Computed values

r²SCAN+D3(BJ) predicts that phosphorus on the sulfur site (site 1 of 5) in S5 Se3 V2 W2 (P3m1) (6.67% P) has a lattice parameter along the a axis of 3.242 Å, a unit cell dimension c of 24.75 Å, a doped-site bond distance d_avg, averaged over the 3 nearest neighbours of 2.268 Å and a volumetric strain based on volume per atom of 0.509 %. HSE06+D3 gives arsenic on the selenium site (site 1 of 2) in B1 P1 Se4 (P222) (1 in 32) a lattice parameter along the a axis of 5.670 Å, a unit-cell edge length b of 5.707 Å, a unit cell dimension c of 9.441 Å, a doped-site bond distance d_avg, averaged over the 2 nearest neighbours of 2.233 Å and a volumetric strain based on volume per atom of -0.997 %. r2SCAN gives Pt2 Si2 Sn1 (P6₃/mmc) a lattice parameter along the a axis of 4.057 Å and a unit cell dimension c of 12.37 Å. r2SCAN gives Pd12Au3Bi (P4/mmm) a lattice parameter along the a axis of 4.011 Å and a unit cell dimension c of 15.85 Å. r2SCAN predicts that gallium on the silicon site in Ge1 Si4 Sn3 (P4̄3m) (12.5% Ga) has a lattice parameter along the a axis of 5.912 Å, a doped-site bond distance d_avg, averaged over the 4 nearest neighbours of 2.566 Å and a volumetric strain based on volume per atom of 0.682 %. r2SCAN predicts that silver on the silicon site in O4 Si1 Zr1 (I4₁/amd) (1 in 6) has a lattice parameter along the a axis of 6.645 Å, a unit cell dimension c of 6.082 Å, a doped-site bond distance d_avg, averaged over the 4 nearest neighbours of 1.968 Å and a volumetric strain based on volume per atom of 2.045 %. r2SCAN gives Ga1 Ge1 Sb1 (R3̄m) a lattice parameter along the a axis of 4.222 Å, a unit cell dimension c of 31.40 Å, a crystal density of 5.428 g cm⁻³, a mean nearest-neighbour (NN) spacing of 2.541 Å and a smallest interatomic separation of 2.449 Å. r2SCAN gives gold on the palladium site in Pd1 Sb1 Sr1 (P6₃/mmc) (1 in 12) a lattice parameter along the a axis of 4.553 Å, a unit cell dimension c of 18.33 Å, a doped-site bond distance d_avg, averaged over the 3 nearest neighbours of 2.680 Å and a volumetric strain based on volume per atom of 0.529 %. HSE06 gives Br3 Cs1 K2 (Immm) a lattice parameter along the a axis of 4.849 Å, a unit-cell edge length b of 6.989 Å, a unit cell dimension c of 14.68 Å, a crystal density of 3.010 g cm⁻³, a mean nearest-neighbour (NN) spacing of 3.354 Å and a smallest interatomic separation of 3.298 Å. r2SCAN predicts that tantalum on the niobium site in N4 Nb1 Zr3 (R3̄m) (1 in 4) has a lattice parameter along the a axis of 3.219 Å, a unit cell dimension c of 31.28 Å, a doped-site bond distance d_avg, averaged over the 6 nearest neighbours of 2.175 Å and a volumetric strain based on volume per atom of -0.047 %. r2SCAN predicts that indium on the aluminum site (10-fold site) in Al2 Ni1 (I4/mmm) (1 in 20) has a lattice parameter along the a axis of 4.017 Å, a unit cell dimension c of 11.25 Å, a doped-site bond distance d_avg, averaged over the 10 nearest neighbours of 2.760 Å and a volumetric strain based on volume per atom of 1.593 %. HSE06 gives molybdenum on the niobium site in As1 Cl1 Nb1 O5 Rb1 (P4/nmm) (1 in 4) a lattice parameter along the a axis of 6.673 Å, a unit cell dimension c of 7.859 Å, an average distance from the dopant site to its nearest neighbor of 1.648 Å and a volumetric strain based on volume per atom of -0.773 %.